When C15 TaV<sub>2</sub> in Fd-3m is calculated with B3LYP, the spin moment of tantalum is 0.04 μB and the spin moment of vanadium is 0.07 μB.

When tantalum trichloride in C2/m is calculated with r2SCAN+D4, the spin moment of tantalum is 0.00 μB.

When C14 TaMn<sub>2</sub> is calculated with SCAN, the spin moment of tantalum is 0.01 μB and the spin moment of manganese is 2.53 μB.